Bi2Sr2O7 (C2/m) by DFT-r2SCAN -> density 5.451 g cm⁻³, average distance from each atom to its closest neighbor 2.081 Å, a 7.261 Å, b lattice parameter 10.64 Å, unit cell dimension c 5.682 Å, lattice parameter β (conventional cell) 101.8 degrees
Fe4CoNi3 (Fmm2) by DFT-PBEsol (remark: not the ground state) -> magnetic moment per atom 0.00 Bohr magnetons per atom
Ag2RbPS4 (I-42m) by DFT (LDA) (remark: doubtful: it includes the strain energy of another functional's geometry) -> formation energy -0.55 eV per atom
Sn4Se3Te, sheet, +2.25% biaxial strain in its plane by DFT-PBEsol -> strain energy per atom 8.627 meV per atom, average in-plane stress σ2D (+ tensile, − compressive) 1.249 N/m